Simulation summary

1. Li₅SiSb₄ in P4/m, tetragonal, (211) slab: r2SCAN surface energy 0.32 J/m^2
2. CdAlSiAs₃ in Cc, monoclinic, (010) slab: r2SCAN surface energy 0.63 J/m^2